First-principles data

| formula | space group | method | remark | mixing energy relative to Cs2SnI6 and Cs2SnCl6 in the Fm-3m structure [meV/atom] |
|---|---|---|---|---|
| Cs2SnICl5 | I4mm | PET-OMat-S (machine-learned potential) | doubtful: the cell and its end members may not have kept one structure | 11.13 |